With non-SCC DFTB+LJ (tight binding), we obtain for hexagonal boron nitride (+3% biaxial strain in the (0001) plane, other dimensions held) (remark: doubtful) a hole mass (harmonic mean over directions) of 1.075 m_e.

With LDA, we obtain for rock-salt TiN [Fm-3m] a density of states within about 0.2 eV of the Fermi level of 0.395 states/eV per atom and a mean Fermi velocity of 7.418 10⁵ m/s.

With PET-OMat-S (machine-learned potential), we obtain for TiCoBi [F-43m] a bulk modulus of 125 GPa.

With SevenNet-l3i5 (machine-learned potential), we obtain for Y2V2AlSb [Amm2] (remark: not the ground state) a bulk modulus of 79 GPa.